compound & case & theory & remark & total ionisation cross section σ$_{ion}$ for 10 eV electrons [Å²] & total ionisation cross section σ$_{ion}$ for 12 eV electrons [Å²] & total ionisation cross section σ$_{ion}$ for 15 eV electrons [Å²] & total ionisation cross section σ$_{ion}$ for 20 eV electrons [Å²] & total ionisation cross section σ$_{ion}$ for 30 eV electrons [Å²] & total ionisation cross section σ$_{ion}$ for 50 eV electrons [Å²] \\
\hline
gaseous SnH(NMe2) & name: (dimethylamido)hydridotin & binary-encounter-Bethe (BEB) theory on Hartree-Fock orbitals with an ωB97M-V threshold & not checked against measurements & 0.601 & 1.51 & 2.99 & 5.79 & 9.56 & 12.2 \\
gaseous AsMe3 & name: trimethylarsine & binary-encounter-Bethe (BEB) theory on Hartree-Fock orbitals with an ωB97M-V threshold & not checked against measurements & 0.363 & 0.930 & 2.18 & 5.18 & 9.35 & 12.5 \\
gaseous Hf(vinyl)(OMe)3 & name: trimethoxo(vinyl)hafnium & binary-encounter-Bethe (BEB) theory on Hartree-Fock orbitals with an ωB97M-V threshold & not checked against measurements; Hartree-Fock's electronic state may differ from DFT's & 0.121 & 0.679 & 2.64 & 6.78 & 13.6 & 19.6 \\
gaseous Mo(NH2)3 & name: triamidomolybdenum & binary-encounter-Bethe (BEB) theory on Hartree-Fock orbitals with an ωB97M-V threshold & not checked against measurements; Hartree-Fock's electronic state may differ from DFT's & 0.216 & 1.01 & 2.49 & 5.26 & 9.05 & 12.2 \\
gaseous SnH2(CF3) & name: dihydrido(trifluoromethyl)tin & binary-encounter-Bethe (BEB) theory on Hartree-Fock orbitals with an ωB97M-V threshold & not checked against measurements & 0.145 & 0.409 & 1.12 & 2.46 & 5.06 & 7.46 \\
gaseous SiMe3(nPr) & name: trimethyl(propyl)silane & binary-encounter-Bethe (BEB) theory on Hartree-Fock orbitals with an ωB97M-V threshold & not checked against measurements & 0.0213 & 0.401 & 1.94 & 6.67 & 13.5 & 19.0 \\
gaseous SiHCl2 & name: dichlorosilyl radical & binary-encounter-Bethe (BEB) theory on Hartree-Fock orbitals with an ωB97M-V threshold & not checked against measurements & 0.145 & 0.388 & 1.28 & 3.67 & 6.83 & 9.19 \\
gaseous MoBr2 & name: molybdenum dibromide & binary-encounter-Bethe (BEB) theory on Hartree-Fock orbitals with an ωB97M-V threshold & not checked against measurements; Hartree-Fock's electronic state may differ from DFT's & 0.116 & 0.736 & 2.98 & 6.34 & 10.1 & 12.5 \\
gaseous BHI2 & name: diiodoborane & binary-encounter-Bethe (BEB) theory on Hartree-Fock orbitals with an ωB97M-V threshold & not checked against measurements & 0.0934 & 1.21 & 3.51 & 6.74 & 10.4 & 12.4 \\